Simulation summary

r²SCAN with HSE06 band edges gives Rb2Li14Pb3O14 (Immm) an n-type pinning energy below the conduction band minimum of 0.42 eV.
r²SCAN+rVV10 with HSE06 band edges gives Li2C6H4O8S2·2H2O (P-1, No. 2) (remark: only lower bounds) an n-type pinning energy below the conduction band minimum of 1.72 eV.
r²SCAN+rVV10 with HSE06 band edges predicts that orthorhombic CsAgCl2 (remark: only lower bounds) has an n-type pinning energy below the conduction band minimum of 1.88 eV.
r²SCAN with HSE06 band edges gives Ruddlesden–Popper Nd2Ti2O5S2 an n-type pinning energy below the conduction band minimum of -0.80 eV.